amorphous In-Ga oxide (In:Ga = 1:2), H atom (of a hydroxyl; nearest O at 0.984 and 1.80 Å; its O has Ga at 1.88 Å (which has 4 O), Ga at 1.91 Å (5 O)) at interstitial H (charge +1; as a hydroxyl; nearest metals Ga at 2.6 Å, Ga at 2.6 Å, Ga at 2.7 Å, Ga at 3.1 Å and In at 3.3 Å)
functional: DFT (r2SCAN)
remark: such values missed their lab check, which had only other elements; a learned potential made the glass; includes a lasting rearrangement of the glass
quadrupole coupling C_Q of ²H: 0.232 MHz
field-gradient asymmetry η: 0.08

a-In–Ga–Zn–O with cation ratio In:Ga:Zn = 3:2:1, H atom (neighbours In at 1.79 Å (which has 5 O), Ga at 1.97 Å (4 O), Zn at 2.00 Å (4 O); nearest O at 2.16 and 2.42 Å) at interstitial H (charge -1; as H on metal; nearest metals In at 1.8 Å, Ga at 2.0 Å, Zn at 2.0 Å, Ga at 2.8 Å and Ga at 3.1 Å)
functional: DFT (r2SCAN)
remark: such values missed their lab check, which had only other elements; a learned potential made the glass; usually not the lowest form at this charge
quadrupole coupling C_Q of ²H: 0.052 MHz
field-gradient asymmetry η: 0.55

amorphous InZnO_x (In/Zn = 1/3), H atom (neighbours Zn at 1.55 Å (which has 3 O), Zn at 1.83 Å (4 O), Zn at 2.13 Å (4 O); nearest O at 2.14 and 2.52 Å) at interstitial H (charge -1; as H on metal; nearest metals Zn at 1.5 Å, Zn at 1.8 Å, Zn at 2.1 Å, Zn at 2.7 Å and Zn at 3.1 Å)
functional: HSE06 on r²SCAN geometries
remark: such values missed their lab check, which had only other elements; a learned potential made the glass; usually not the lowest form at this charge
quadrupole coupling C_Q of ²H: 0.074 MHz
field-gradient asymmetry η: 0.46

a-In–Ga–Zn–O with cation ratio In:Ga:Zn = 2:3:1, H atom (neighbours In at 1.78 Å (which has 4 O), Ga at 1.94 Å (4 O); nearest O at 2.36 and 2.42 Å) at an O vacancy with one H 2.6 Å away (charge -1; as H on metal; the missing O was bonded to 3 In; the metals nearest to the vacant site are In at 1.5 Å, In at 2.0 Å, In at 2.3 Å, Ga at 3.1 Å and Zn at 3.2 Å)
functional: DFT (r2SCAN)
remark: such values missed their lab check, which had only other elements; a learned potential made the glass; metals trap two of the electrons, and in HSE06 such forms are almost never as stable as charge +1
quadrupole coupling C_Q of ²H: 0.047 MHz
field-gradient asymmetry η: 0.59

amorphous InZnO_x (In/Zn = 1/5), H atom (neighbours Zn at 1.76 Å (which has 2 O), Zn at 1.78 Å (4 O), Zn at 2.12 Å (4 O); nearest O at 2.55 and 2.62 Å) at an O vacancy with one H 2.7 Å away (charge -1; as H on metal; the missing O was bonded to 4 Zn; the metals nearest to the vacant site are Zn at 1.6 Å, Zn at 1.7 Å, Zn at 1.7 Å, Zn at 2.8 Å and Zn at 3.1 Å)
functional: LAK on r²SCAN geometries
remark: such values missed their lab check, which had only other elements; a learned potential made the glass; metals trap two of the electrons, and in HSE06 such forms are almost never as stable as charge +1
quadrupole coupling C_Q of ²H: -0.037 MHz
field-gradient asymmetry η: 0.49

amorphous InGaO_x (In/Ga = 1/5), H atom (of a hydroxyl; nearest O at 0.964 and 2.70 Å; its O has Ga at 1.98 Å (which has 6 O), In at 2.23 Å (7 O)) at interstitial H (charge -1; as a hydroxyl; nearest metals Ga at 2.6 Å, In at 2.7 Å, Ga at 2.8 Å, Ga at 3.1 Å and Ga at 3.2 Å)
functional: HSE06 on r²SCAN geometries
remark: such values missed their lab check, which had only other elements; a learned potential made the glass; metals trap two of the electrons, and in HSE06 such forms are almost never as stable as charge +1; includes a lasting rearrangement of the glass
quadrupole coupling C_Q of ²H: 0.310 MHz
field-gradient asymmetry η: 0.05

glassy Ga2O3, H atom (neighbours Ga at 1.65 Å (which has 4 O), Ga at 2.10 Å (4 O); nearest O at 2.48 and 2.55 Å) at an O vacancy holding one H (charge +1; as H on metal; the missing O was bonded to 3 Ga; nearest metals Ga at 1.9 Å, Ga at 2.1 Å, Ga at 2.1 Å, Ga at 3.0 Å and Ga at 3.2 Å)
functional: LAK on r²SCAN geometries
remark: such values missed their lab check, which had only other elements; a learned potential made the glass
quadrupole coupling C_Q of ²H: 0.059 MHz
field-gradient asymmetry η: 0.34

amorphous InZnO_x (In/Zn = 1/1), H atom (neighbours Zn at 1.58 Å (which has 2 O), In at 2.15 Å (5 O), In at 2.42 Å (4 O); nearest O at 2.51 and 2.52 Å) at an O vacancy with one H 2.0 Å away (charge -1; as H on metal; the missing O was bonded to 1 In and 3 Zn; the metals nearest to the vacant site are In at 1.6 Å, Zn at 1.9 Å, Zn at 2.1 Å, Zn at 2.6 Å and Zn at 3.3 Å)
functional: LAK on r²SCAN geometries
remark: such values missed their lab check, which had only other elements; a learned potential made the glass; it may ionize in a larger cell; metals trap two of the electrons, and in HSE06 such forms are almost never as stable as charge +1
quadrupole coupling C_Q of ²H: 0.074 MHz
field-gradient asymmetry η: 0.11

a-In–Ga–Zn–O with cation ratio In:Ga:Zn = 1:4:1, H atom (of a hydroxyl; nearest O at 0.990 and 1.65 Å; its O has Ga at 1.97 Å (which has 5 O), Ga at 2.08 Å (5 O), Ga at 2.11 Å (5 O)) at interstitial H (charge -1; as a hydroxyl; nearest metals Ga at 2.3 Å, Ga at 2.5 Å, Ga at 2.5 Å, Ga at 2.6 Å and Ga at 2.7 Å)
functional: DFT (r2SCAN)
remark: such values missed their lab check, which had only other elements; a learned potential made the glass; it may ionize in a larger cell; metals trap two of the electrons, and in HSE06 such forms are almost never as stable as charge +1
quadrupole coupling C_Q of ²H: 0.207 MHz
field-gradient asymmetry η: 0.09

amorphous In-Ga-Zn oxide (In:Ga:Zn = 2:1:3), H atom (of a hydroxyl; nearest O at 0.967 and 2.35 Å; its O has In at 2.20 Å (which has 6 O), In at 2.20 Å (5 O), In at 2.48 Å (4 O)) at interstitial H (charge -1; as a hydroxyl; nearest metals In at 2.5 Å, In at 2.5 Å, Zn at 2.9 Å, In at 2.9 Å and Zn at 3.0 Å)
functional: DFT (r2SCAN)
remark: such values missed their lab check, which had only other elements; a learned potential made the glass; metals trap two of the electrons, and in HSE06 such forms are almost never as stable as charge +1; includes a lasting rearrangement of the glass
quadrupole coupling C_Q of ²H: 0.301 MHz
field-gradient asymmetry η: 0.05

a-In–Ga–Zn–O with cation ratio In:Ga:Zn = 1:1:4, H atom (neighbours Ga at 1.61 Å (which has 3 O), Zn at 1.80 Å (3 O); nearest O at 2.78 and 2.81 Å) at an O vacancy holding one H (charge -1; as H on metal; the missing O was bonded to 1 In, 1 Ga and 2 Zn; nearest metals Ga at 1.9 Å, Zn at 2.1 Å, In at 2.4 Å, Zn at 2.6 Å and In at 3.3 Å)
functional: DFT (r2SCAN)
remark: such values missed their lab check, which had only other elements; a learned potential made the glass; it may ionize in a larger cell; metals trap two of the electrons, and in HSE06 such forms are almost never as stable as charge +1
quadrupole coupling C_Q of ²H: 0.069 MHz
field-gradient asymmetry η: 0.34

amorphous InZnO_x (In/Zn = 1/2), H atom (neighbours Zn at 1.72 Å (which has 4 O), Zn at 1.87 Å (3 O); nearest O at 2.65 and 2.66 Å) at an O vacancy with one H 2.9 Å away (charge -1; as H on metal; the missing O was bonded to 4 Zn; the metals nearest to the vacant site are Zn at 1.5 Å, Zn at 1.6 Å, Zn at 1.8 Å, Zn at 2.3 Å and Zn at 3.2 Å)
functional: DFT (r2SCAN)
remark: such values missed their lab check, which had only other elements; a learned potential made the glass; it may ionize in a larger cell; metals trap two of the electrons, and in HSE06 such forms are almost never as stable as charge +1
quadrupole coupling C_Q of ²H: 0.043 MHz
field-gradient asymmetry η: 0.35